Calculated properties

HfNbSn2S8 in Pm
functional: HSE06+D3(BJ)
remark: doubtful: it includes the strain energy of another functional's geometry
enthalpy of formation: -1.01 eV atom⁻¹